First-principles data

amorphous InGaZnO4 (cooled at 270 K/ps), O atom (neighbours Ga at 1.85 Å (which has 4 O), Ga at 1.96 Å (4 O), Zn at 2.00 Å (4 O); 2.29 Å from the defect) at an O vacancy (charge +2; the missing O was bonded to 1 In, 1 Ga and 1 Zn; nearest metals In at 1.9 Å, Zn at 2.0 Å, Ga at 2.5 Å, Ga at 3.1 Å and Ga at 3.3 Å); DFT-r2SCAN (remark: such values missed their lab check; a learned potential made the glass); quadrupole coupling C_Q of ¹⁷O: 3.41 MHz; field-gradient asymmetry η: 0.76
In-Ga-Zn oxide (amorphous, 3:1:2 metal atomic ratio), O atom (bonded to 3 In and 1 Zn; 2.59 Å from the defect) at an O vacancy holding one H (charge +1; as H on metal; the missing O was bonded to 3 In; nearest metals In at 2.0 Å, In at 2.3 Å, In at 2.5 Å, Zn at 3.6 Å and In at 3.7 Å); DFT-r2SCAN (remark: such values missed their lab check; a learned potential made the glass); quadrupole coupling C_Q of ¹⁷O: -2.36 MHz; field-gradient asymmetry η: 0.77
non-crystalline In-Ga oxide of metal composition In:Ga = 1:5, O atom (bonded to 3 Ga at 1.85 to 1.96 Å), defect-free, quenched sample 2; DFT-r2SCAN (remark: such values missed their lab check; a learned potential made the glass); quadrupole coupling C_Q of ¹⁷O: 3.95 MHz; field-gradient asymmetry η: 0.65
non-crystalline In-Zn oxide of metal composition In:Zn = 2:1, O atom (bonded to 1 In and 3 Zn at 1.97 to 2.06 Å), defect-free, quenched sample 1; LAK on r²SCAN geometries (remark: such values missed their lab check; a learned potential made the glass; the sign means little, as η is near 1); quadrupole coupling C_Q of ¹⁷O: 0.83 MHz